{"compound": "orthorhombic LiLaGe₂", "space_group": "Pnma", "system": "neutral missing Ge atom (V_Ge) (4-fold site), 32-atom host supercell, chemical potentials taken from the elemental phases", "method": "HSE06", "remark": "doubtful: it includes the strain energy of another functional's geometry", "E_form [eV]": 1.78}
{"compound": "wolframite-type MgWO₄", "system": "Si dopant on a W site (Si_W), 1 out of 4", "method": "DD-RSH-CAM", "calculated HOMO-LUMO energy gap ΔEHL [eV]": 4.303, "total magnetic moment per cell [Bohr magnetons]": 2, "maximum local spin moment [Bohr magnetons]": 0.739}
{"compound": "Pd5PbBi", "space_group": "P4/mmm", "method": "MACE-MPA-0 (machine-learned potential)", "mean atomic volume [Å³/atom]": 19.1}
{"compound": "Ba5Pb3O8", "space_group": "I4mm", "method": "PBEsol+D3", "remark": "doubtful: it includes the strain energy of another functional's geometry", "heat of formation [eV atom⁻¹]": -2.15}